| Compound | Symmetry | Case | Functional | Remark | Result |
|---|---|---|---|---|---|
| 4H-SiC | - | C_Si-C_Si pair, 4H, q = +2, C1 defect symmetry | RPBE at r²SCAN's lattice | the structure may be metastable in r2SCAN; the structure changed as it relaxed; further local modes may be missing | smallest bond length r(C–C) in the defect center 1.512 angstrom; mean distance from C to 3 C neighbours (for the defect's C with the longer distance to its nearest C) 1.529 Å |
| bare Ru(0001) | - | reaction [C4H7O]* + Ru(PhEt)(Et-chd) → [C4H7O]Ru(PhEt)* + Et-chd (Ru(PhEt)(Et-chd) = (1-ethyl-1,4-cyclohexadiene)(ethylbenzene)ruthenium) at a full inhibitor layer of butanal (bound by butanal → C4H7O* + ½ H2; 3.8 per nm²), less one molecule per cell,, 1.57 nm² cell, gas at 10 Pa | transition-state theory on r²SCAN+rVV10 | not checked against measurements; a spectator ligand has slipped on or left its metal; from a constrained structure, not a true saddle; with estimated vibrations | common logarithm of the net per-site reaction rate in s⁻¹ at 150 °C, competition from other reactions ignored -7.9; common logarithm of the net per-site reaction rate in s⁻¹ at 250 °C, competition from other reactions ignored -6.4; common logarithm of the net per-site reaction rate in s⁻¹ at 350 °C, competition from other reactions ignored -5.4 |
| Si3≡C• dangling bond near the SiO2/4H-SiC polar-face interfaces, model 2 | - | 0.8 Å into the 4H-SiC from interface 2, the C face, (000-1), of 4H-SiC against SiO2, total charge 0, reaction: C• + H2 → C-H + H | HISS | one path at one site in one model; the same calculation in HSE06 missed its lab check | energy change from the isolated neutral dangling bond and gaseous H2 to the initial state -0.01 eV; energy of the transition state with respect to the neutral dangling bond plus free H2 0.94 eV; relative energy of the final state (zero: separated neutral dangling bond and H2 gas molecule) 0.12 eV; ΔE of reaction, isolated reactants to isolated products 0.12 eV |
| clean (0001) face of ruthenium versus the (0001) face of β-Si3N4 carrying 6.0 OH and 6.0 NH groups per square nanometer | - | initial uptake of tricarbonyl(trimethylenemethane)ruthenium after the inhibitor aniline (100 Pa; a full layer wherever it stays), precursor partial pressure 10 Pa | transition-state theory on optB88-vdW//r²SCAN+rVV10 (no better than guessing on published processes) | r2SCAN+rVV10 missed its lab check on sticking probabilities; first steps on ideal surfaces, not a film's selectivity; the slab has a lower form; this approach missed its lab check on selectivity; uptake on Ru(0001) may be too high; uptake on hydroxylated Si3N4 may be too low | log₁₀(r(Ru(0001))/r(hydroxylated Si3N4)), T = 150 °C 12.8 |
| ScRu3C | Pm-3m | - | r²SCAN with spin–orbit coupling | not checked against measurements | SF, summed over both spins 23.3 Å⁻²; average Fermi velocity 4.95 ×10⁵ m/s; electronic density of states at the Fermi energy, N(EF) 0.455 states/(eV atom) |
| amorphous InGaZnO4 | - | Zn atom (bonded to 4 O; 3.26 Å from the defect) at interstitial H (charge -1; as H on metal; nearest metals Ga at 1.6 Å, Ga at 2.1 Å, Zn at 3.3 Å, In at 3.3 Å and Ga at 3.3 Å) | HSE06 on r²SCAN geometries | such values missed their lab check; a learned potential made the glass; usually not the lowest form at this charge | ⁶⁷Zn NQCC (C_Q) -19.6 MHz |
| a-In-Zn-O (cation ratio In:Zn = 1:2) | - | O atom (neighbours Zn at 1.95 Å (which has 4 O), Zn at 2.00 Å (4 O), In at 2.20 Å (4 O), In at 2.23 Å (6 O); 3.61 Å from the defect) at an O vacancy (charge +1; the missing O was bonded to 2 In and 2 Zn; nearest metals In at 1.8 Å, Zn at 2.0 Å, In at 2.6 Å, Zn at 3.0 Å and Zn at 3.0 Å) | HSE06 on r²SCAN geometries | not checked against measurements; a learned potential made the glass; this form is never the stable one in HSE06 | A_iso(¹⁷O) -37.7 MHz; principal ¹⁷O hyperfine coupling constant of smallest magnitude -24.0 MHz; ¹⁷O HFC tensor principal value of intermediate magnitude -24.2 MHz; ¹⁷O HFC tensor principal value of greatest magnitude -64.8 MHz |
| amorphous SiO2 with 4.1 OH/nm² | - | methoxo(methyl)bis(methylcyclopentadienyl)hafnium adsorbed on a full inhibitor layer of trimethoxy(propyl)silane (bound by Si(nPr)(OMe)3 + H* → SiC5H13O2* + CH4O; 2.8 per nm²), less one molecule per cell,, simulation cell cross-section 1.45 nm² | r²SCAN+rVV10 | one patch of a glass that a learned potential made; the slab has a lower form | minimum C(molecule)–H(inhibitor) distance 2.62 angstrom; Δz of the precursor's Hf from the undisturbed layer's top heavy atom, positive above it 0.6 angstrom; net Bader charge on the adsorbed molecule 0.01 e |
| SrZn5 | P6/mmm, #191 | at the r2SCAN equilibrium geometry | HSE06 + Boltzmann transport with a constant mean free path | the same calculation in r2SCAN missed its lab check | low-field ordinary Hall constant at 295 K for a field applied along the a direction (positive if hole-like) 1.74 ×10⁻¹⁰ m³/C; normal Hall coefficient at 295 K in a weak magnetic field parallel to c (negative for n-type conduction) 0.240 ×10⁻¹⁰ m³/C; directional mean of the ordinary Hall coefficient for ωcτ ≪ 1 at 295 K (RH < 0 for electrons) 1.24 ×10⁻¹⁰ m³/C |
| Cu atom dissolved interstitially in amorphous Ge2As3Se5 | - | averaged over the lowest-energy site in each cell | DD-PBE0 on r²SCAN geometries | not checked against measurements; a learned potential made the glass; the guest binds to a flaw of the glass in some cells; charge or spin leaves the guest in some cells; inside a band | (+2/+1) defect level above the top of the valence band -0.04 eV |
| third intermediate in the aqueous cleavage of the Si-O bond of Si(NH2)2(OH)-OSiH3 (a cluster model of silicon oxynitride) by water (helped by H3PO4) | - | 3 further explicit waters, etchant at 1 mol/L, associative path; at this point: adduct | B3LYP-D4/C-PCM | - | Si–O(leaving group) distance 1.736 angstrom |
| gas-phase reaction [V(OiPr)4]2 → 2 V(OiPr)4 | - | - | a collision-limit estimate on ωB97M(2)//PBE0-D3(BJ) | not checked against measurements; a ground state's spin is unsure | common logarithm of an upper bound on the high-pressure-limit rate constant in s⁻¹ at 200 °C 11.0; common logarithm of an upper bound on the high-pressure-limit rate constant in s⁻¹ at 300 °C 12.9 |